{"formula": "SrMn2F6", "sg": "P-31m", "case": "(10-11) surface, 3.5 Å film", "xc": "optB88-vdW", "ionization energy [eV]": 4.54}
{"formula": "Cs2PdAuO4", "sg": "Amm2", "xc": "r²SCAN+D3(BJ)", "mean density of states in a window of roughly ±0.2 eV centred on EF [states/eV per atom]": 0.724}
{"formula": "Mg2Y3Ag(1 1 0) surface", "sg": "#123", "case": "5.2 Å film", "xc": "BEEF-vdW", "theoretical band gap [eV]": 0.00}
{"formula": "Sc4As3Te", "sg": "Cmmm", "case": "Lu substituting for Sc (next to 5 As and 1 Te), 1 in 16", "xc": "DFT-HSE06", "mean density of states in a window of roughly ±0.4 eV centred on EF [states/eV per atom]": 0.235}
{"formula": "LaAuAl(1 0 0) surface", "sg": "#44", "case": "6.9 Å film", "xc": "HSE12s", "work function [eV]": 3.47}
{"formula": "Zr2S3(0 1 0) surface", "sg": "#12", "case": "5.4 Å film", "xc": "DFT-PBEsol", "surface energy σ [J m⁻²]": 0.76}
{"formula": "Pd4Cu3In2", "sg": "C2/m", "xc": "DFT-HSE06", "remark": "doubtful: it includes the strain energy of another functional's geometry", "formation enthalpy [eV/atom]": -0.47}
{"formula": "gold", "case": "substitutional Ru atom (RuAu), 1 in 27", "xc": "DFT-PBEsol", "mean density of states in a window of roughly ±0.4 eV centred on EF [states/eV per atom]": 0.438}
{"formula": "La2RuAgC", "sg": "#123", "xc": "r²SCAN+SOC", "mean density of states in a window of roughly ±0.4 eV centred on EF [states/eV per atom]": 0.494}
{"formula": "BeCd3SeTe3", "sg": "#8", "xc": "DFT-PBEsol", "K0 [GPa]": 46}
{"formula": "Sr3Pd2Sn3", "sg": "#12", "xc": "DFT-HSE06", "mean density of states in a window of roughly ±0.2 eV centred on EF [states/eV per atom]": 0.402}
{"formula": "YRh2Bi2(0 1 0) surface", "sg": "#59", "case": "4.7 Å film", "xc": "rev-vdW-DF2", "remark": "doubtful: it includes the strain energy of another functional's geometry", "surface energy σ [J m⁻²]": 0.85}
{"formula": "Y5PtSe4(1 0 0) surface", "sg": "#139", "case": "6.0 Å film", "xc": "DFT-PBEsol", "remark": "doubtful", "mean density of states in a window of roughly ±0.2 eV centred on EF [states/eV per atom]": 0.724}
{"formula": "ZrRhAs(0 1 0) surface", "sg": "#62", "case": "5.9 Å film", "xc": "MS-B86bl", "mean density of states in a window of roughly ±0.2 eV centred on EF [states/eV per atom]": 0.587}
{"formula": "LaNb2Al4", "sg": "#139", "case": "neutral missing Nb atom (VNb), 28-atom cell", "xc": "TM", "mean density of states in a window of roughly ±0.4 eV centred on EF [states/eV per atom]": 0.686}
{"formula": "Sc2GaAlN4", "sg": "#6", "case": "neutral Sc on the Al site (ScAl), 32-atom cell", "xc": "DD-r²SCANH", "theoretical largest energy gap near the Fermi level [eV]": 4.253, "theoretical ε(lowest unoccupied) − ε(highest occupied) [eV]": 4.253}